Within PET-MAD-S 1.6 (machine-learned potential), Na3AgF4 (Pm-3m, #221) is found to have a volume per atom of 13.3 Å³/atom.